Simulation summary

formula & space group & case & method & remark & result & measured \\
\hline
L10 NiZn & P4/mmm & (110) surface, 7.7 Å film & LDA & - & work function 4.77 eV & - \\
AgPtNi2Cd3Sn3 & Pm & - & MACE-MPA-0 (machine-learned potential) & - & transverse acoustic velocity v$_{T}$ in polycrystalline form 1.650 km/s; Debye temperature Θ$_{D}$ from the average sound velocity 203.5 K & - \\
Zn$_{2}$CdS$_{2}$Se & Imm2, no. 44 & - & PBE+D4 & - & calculated band gap 1.15 eV & - \\
WGeSi & I4mm, no. 107 & - & revTPSS & - & electronic density of states near the Fermi level (within about 0.4 eV) 0.184 states/eV per atom & - \\
H2MnO2 & - & neutral Mn vacancy in a sheet, 35-atom cell & RPBE & not the ground state; doubtful & calculated widest band gap in the vicinity of the Fermi level 0.700 eV & - \\
M'-type TaYO$_{4}$ & - & neutral interstitial Li, 24-atom cell & rSCAN & - & total spin magnetic moment of the cell 1.001 μ_B; highest spin magnetic moment among all atomic sites 0.401 μ_B & - \\
Ti3VCN & Imm2 & - & PBE & - & electronic density of states near the Fermi level (within about 0.2 eV) 0.535 states/eV per atom & - \\
Fe2B & I4/mcm & neutral Fe vacancy, 24-atom cell, B-rich & r2SCAN & doubtful: it includes the strain energy of another functional's geometry & defect formation energy 1.43 eV & - \\
SnSeTe & - & substitutional I impurity at the Se site in a sheet, 25% I & PW91+SOC & - & electronic density of states near the Fermi level (within about 0.4 eV) 0.342 states/eV per atom & - \\
ordered Hf$_{0.5}$Zr$_{0.5}$N & Pmma, no. 51 & substitutional C impurity at the N site (next to 4 Hf and 2 Zr), 1 in 16 & PBEsol & - & a-axis lattice constant 5.417 angstrom; b-axis length 3.150 angstrom; unit-cell edge length c 5.456 angstrom; doped-site bond distance d$_{avg}$, averaged over the 6 nearest neighbours 2.263 angstrom; volume change per atom 0.494 % & - \\
B2 CoBe & - & substitutional Cu impurity at the Be site, 1 in 16 & r2SCAN & - & electronic density of states near the Fermi level (within about 0.4 eV) 0.818 states/eV per atom; near-E$_{F}$ spin polarization -66.23 %; highest spin magnetic moment among all atomic sites 0.792 μ_B & - \\
K2HgO2 & I4/mmm & (110) surface, 8.3 Å film & LDA & - & valence band maximum below the vacuum level 4.50 eV & - \\
Y6Tl2SiC & Fm-3m & - & r2SCAN & - & calculated band gap 0.00 eV & - \\
GaScO$_{3}$ (11-20) & R-3, no. 148 & 5.2 Å film & LDA & doubtful: it includes the strain energy of another functional's geometry & surface energy σ 1.61 J m-2 & - \\
Al3GaSbAs3 & R3m & - & PBE & - & mass density 4.095 g/cm³; avg. NN distance r$_{NN}$ 2.523 angstrom; a-axis lattice constant 8.297 angstrom; unit-cell edge length c 10.14 angstrom; average distance between Al and its 4 nearest neighbours 2.536 angstrom; average distance between Ga and its 4 nearest neighbours 2.551 angstrom & - \\
chalcopyrite TlCuSe$_{2}$ (110) & - & 8.3 Å film & PBE+D3(BJ) & - & electron affinity 4.68 eV & - \\
ordered In$_{0.75}$Al$_{0.25}$P (010) & Cm, no. 8 & 8.3 Å film & PBE & - & avg. NN distance r$_{NN}$ 2.458 angstrom; film thickness (nucleus to nucleus) 6.889 angstrom; separation of the closest pair of atoms 2.343 angstrom & - \\
B2 CoHf (110) & - & 8.8 Å film & PBEsol & not the ground state & work function 4.03 eV & - \\
alpha-cristobalite SiO$_{2}$ & - & neutral interstitial Cu, 24-atom cell, O-rich & PBE+D4 & doubtful: it includes the strain energy of another functional's geometry & defect formation energy 3.91 eV & - \\
Ti2Pt2GeSi & Pmn21 & Al substituting for Si, 1 in 4 & r2SCAN & - & electronic density of states near the Fermi level (within about 0.4 eV) 0.476 states/eV per atom & - \\
MgHgS2 & R3m & - & r2SCAN & - & highest Gamma-point phonon wavenumber of the calculated cell 333.4 cm⁻¹ & - \\
3R-MoS$_{2}$ & R3m, no. 160 & two-dimensional (2D) nanosheet, 4 layers & LDA & doubtful & electron affinity 4.48 eV & MoS2 (P63/mmc): electron affinity 4 eV \\
L10 PtZn & P4/mmm & Pd substituting for Pt, 25% Pd & PBE & - & electronic density of states near the Fermi level (within about 0.4 eV) 0.215 states/eV per atom & - \\
GeC$_{7}$ & P-43m, no. 215 & - & PBEsol & - & atomic volume 7.1 Å³ per atom & - \\
galena (PbS) & Fm-3m & Se substituting for S, 1 in 16 & PET-OMAD-S (machine-learned potential) & - & substitution energy 0.09 eV & - \\
AlGa$_{2}$P$_{3}$ (11-20) & P3m1, no. 156 & 7.7 Å film & PBE+D3 & - & valence band maximum below the vacuum level 5.51 eV & - \\
Mo$_{2}$As$_{2}$O (0001) & R-3m, no. 166 & 6.3 Å film & PBE & - & work function 4.50 eV & - \\
Hg$_{2}$Na (11-20) & P6/mmm, no. 191 & 10.3 Å film & PBEsol & - & calculated band gap 0.00 eV & bulk Hg2Na (hexagonal, P6/mmm): band gap 0 eV (a metal, no gap) \\
rock-salt YAs & Fm-3m & (001) surface, 11.7 Å film & PBE & - & work function 3.94 eV & - \\
ordered W$_{0.5}$Mo$_{0.5}$O$_{3}$ & Pmn2$_{1}$, no. 31 & two-dimensional (2D) nanosheet, 2 layers & PBE & - & calculated band gap 1.13 eV & - \\
ordered PtPdSe$_{2}$Te$_{0.5}$S$_{1.5}$ & - & two-dimensional (2D) nanosheet & PET-OMAD-S (machine-learned potential) & - & heat of formation -0.24 eV/atom & - \\
MnVSr$_{3}$O$_{8}$ & R3m, no. 160 & neutral O vacancy (site 3 of 4), 26-atom cell, from the pure elements & PBEsol & - & defect formation energy 4.56 eV & - \\